{"formula": "uncovered (110) face of tungsten", "case": "surface W atom (bonded to H and 10 W, and to Cl of the adsorbate; level with the adsorbate-free surface's top heavy atom) beside reacted HCl (split into Cl (on W) and H (on W)), adsorbed at a surface density of 0.88 × 10¹⁴ per cm²", "xc": "r2SCAN ΔSCF on r2SCAN+rVV10 geometries", "remark": "its lab check passed, but had no case like this; other products may be lower", "binding energy E_b of the tungsten 4f7/2 level with respect to the Fermi energy after calibration to one experimental line [eV]": 31.33, "XPS chemical shift of W 4f7/2 from the substrate component [eV]": -0.06, "W 4f7/2 BE shift from the substrate line (initial-state part only) [eV]": 0.16, "final-state (screening) contribution to the W 4f7/2 binding energy shift from the substrate line [eV]": -0.22}